Calculated properties

Sr2Pt6BSb (space group R-3m, No. 166), Ga-for-B substitution, on 1 of 4 sublattice sites | SevenNet-l3i5 (machine-learned potential) | substitutional energy: -0.91 eV
β-CuCNS (space group P63mc, No. 186), Se-for-N substitution, on 1 of 8 sublattice sites | DFT (PBEsol) | substitutional energy: 3.21 eV
NiWO4 (space group P2/c), Y substituting for W, 1 in 4 | r2SCAN meta-GGA (remark: not the ground state; doubtful) | substitutional energy: 1.31 eV
InGa4N5 (space group Cm), Si substituting for Ga (site 3 of 4), 1 in 12 | PET-OMat-S (machine-learned potential) | substitutional energy: -1.11 eV
Zr2TiSe3Te3 (space group Cm), Br substituting for Se (next to 3 Zr), 1 in 9 | DFT-LDA (remark: doubtful: it includes the strain energy of another functional's geometry) | substitutional energy: -0.54 eV
GaAl3As4 (space group Cm), B substituting for Ga (site 1 of 2), 1 in 4 | MACE-MPA-0 (machine-learned potential) | substitutional energy: 1.90 eV
CsBiN (space group C2/m, No. 12), P-for-N substitution, on 1 of 8 sublattice sites | HSE06 hybrid DFT (remark: doubtful: it includes the strain energy of another functional's geometry) | substitutional energy: 0.45 eV
Ti2ZnN (space group P63/mmc, No. 194), S-for-N substitution, on 1 of 8 sublattice sites | r²SCAN+SOC (remark: doubtful: it includes the strain energy of another functional's geometry) | substitutional energy: 2.58 eV